Co2Ni2In2BiSb [Pm], 1 + 1 superlattice by vdW-DF-C09 -> atomic volume 17.4 A^3/atom